Simulation summary

GGA-PBEsol run on CeGa₆Ir₂La (Amm2, no. 38), +2% biaxial strain parallel to (001) finished: atomic volume = 19.3 A^3/atom
r²SCAN run on GaHfPtRh (I-4m2, no. 119) (remark: doubtful) finished: free-carrier plasma energy in the ab plane = 1.932 eV, resistivity–mean free path product in the basal plane = 70.59 10⁻¹⁶ Ω m²
GGA-PBEsol run on In2Al2PSb3 (P3m1) finished: atomic volume = 29.4 A^3/atom
GGA-PBEsol run on CLiLuO₆Si (R3, no. 146) (remark: doubtful: the cell and its end members may not have kept one structure) finished: ΔH_mix relative to LiLuC₂O₆ (R-3) and LiLuSi₂O₆ (R-3) = 128.6 meV per atom
r2SCAN+rVV10 run on Cu₃V (Fm-3m, no. 225) finished: computed Eg = 0.00 eV
GGA-PBEsol run on ordered Ga₀.₅Al₀.₅N (R3m, no. 160), +1% biaxial strain parallel to (0001) finished: atomic volume = 11.1 A^3/atom
HSE run on Hg3BeSeTe3 (Pmm2) finished: computed direct band gap = 0.587 eV
rVV10 run on CaAgSeBr (R-3m), on the lattice of CaAgSeI finished: computed Eg = 1.42 eV
GGA-PBEsol run on In₅N₄P (R3m, no. 160), 20 GPa finished: atomic volume = 15.1 A^3/atom
sX-LDA run on AgAlS₃Zn (Cm, no. 8), in the unit cell of AgZnGaS₃ finished: computed direct band gap = 2.166 eV
r²SCAN run on K2NaRbAg2Bi2 (Pm) finished: CBM effective mass = 0.19 m_0
GGA-PBEsol run on CuPd₅Ti₂ (I4/mmm, no. 139), -2.4% biaxial strain parallel to (001) (remark: without LO-TO splitting) finished: top zone-centre optical mode = 263 cm^-1
DFT-LDA run on Al₂CuPt (Cmme, no. 67) finished: atomic volume = 13.4 A^3/atom
GGA-PBEsol run on ordered CsBa₀.₂₅Sr₀.₇₅Bi (I-42m, no. 121) finished: atomic volume = 49.5 A^3/atom
HSE06+BSE run on F₆InNaRb₂ (I4/m, no. 87), +3.6% biaxial strain parallel to (110) finished: lowest direct exciton binding energy = 2.203 eV, lowest dipole-allowed exciton energy = 5.734 eV, index of refraction at 589 nm (excitons included) = 1.511
GGA-PBEsol run on GeInTe₂ (R-3m, no. 166), +1% [1-100] uniaxial strain, lateral dimensions fixed finished: computed Eg = 0.00 eV
HSE03 run on AlLi₂O₄Y (I-42m, no. 121) finished: computed direct band gap = 6.839 eV
HSE run on LaMg₂NbO₆ (I4/m, no. 87) finished: theoretical density = 4.560 g cm⁻³, mean distance to the closest neighbouring atom = 2.070 Å, a-axis length = 5.790 Å, unit-cell parameter c = 8.177 Å, Mg-site bond length averaged over the 8 nearest neighbours = 2.649 Å
r²SCAN run on ordered Cd₀.₄Hg₀.₄Zn₀.₂Te (Cm, no. 8) finished: CBM effective mass = 0.05 m_0
r²SCAN run on Mg6La4AgAu (Fmm2) finished: atomic volume = 26.9 A^3/atom
r2SCAN+D3(BJ)-ATM run on HfO₄Zn₂ (C2/m, no. 12) finished: CBM effective mass = 0.36 m_0
GGA-PBEsol run on AsCu₃S₄ (P-43m, no. 215), +3% biaxial strain parallel to (111) (remark: without LO-TO splitting) finished: top zone-centre optical mode = 315 cm^-1
PET-MAD-S 1.6 (machine-learned potential) run on Ir₂MgTa (Pmmm, no. 47) finished: minimum optical phonon frequency ω_min at the Γ point (imaginary modes negative) = 91.85 cm^-1
DFT-LDA run on Se₆TiVZr (R3, no. 146), in the unit cell of TiZrSnSe₆ finished: mean density of states in a window of roughly ±0.2 eV centred on EF = 0.659 states/eV per atom, spin polarisation of the electronic states near the Fermi level = 81.45 %, maximum spin magnetic moment on a single atom = 1.190 Bohr magnetons